Simulation summary

Within PBEsol on HSE06 geometries, the point defect Au_Al in aluminum nitride (AlN) (charge -1, spin 1/2, about C3v symmetry, nucleus: Al with 4 N at 1.84 to 1.91 Å, 3.09 Å from the atom with the most spin, mean of 3 alike) (remark: the isotropic part lacks core polarization) is found to have an a_iso(²⁷Al) of 4.65 MHz and a ²⁷Al dipolar hyperfine coupling b (A∥ = a_iso + 2b) of 0.96 MHz.

Within DD-PBE0 on HSE06 geometries, a nearest-neighbor Ca_Al–Cl_O pair in alpha-aluminum oxide (charge +1, spin 1/2, about C1 symmetry, nucleus: Al with 6 O at 1.78 to 2.22 Å, 2.22 Å from the atom with the most spin) (remark: the isotropic part lacks core polarization) is found to have an a_iso(²⁷Al) of -24.5 MHz and a ²⁷Al dipolar hyperfine coupling b (A∥ = a_iso + 2b) of 0.49 MHz.